Computed values

crystal & system & functional & Ti–Ga nearest-neighbour bond length for charge +2 [angstrom] & Ti–Ga nearest-neighbour bond length for charge +1 [angstrom] \\
\hline
luzonite-type Ga0.75Al0.25As & titanium in an interstitial position, an ordered alloy & r2SCAN & 2.65 & 2.61 \\